Simulation summary

| Crystal | Space group | System | Method | Result |
|---|---|---|---|---|
| gamma-MoC | P-6m2 | - | DFT (LDA) | atomic volume 10 A^3/atom |
| Ga2Ta | #191 | - | PET-OMAD-S (machine-learned potential) | C11 141.8 GPa; C12 163.3 GPa; C13 99.54 GPa; C33 254.0 GPa; C44 53.99 GPa |
| Ag | - | +1.5% biaxial strain in the (001) plane | revPBE | ab-plane ρ × λ 8.795 10⁻¹⁶ Ω m²; out-of-plane (c-axis) ρλ product 8.847 10⁻¹⁶ Ω m² |
| HfZrN2 | P-6m2 | - | PBE+SOC | density of states within about 0.2 eV of the Fermi energy 0.263 states/eV per atom; mean magnitude of the group velocity on the Fermi surface 4.883 10⁵ m/s |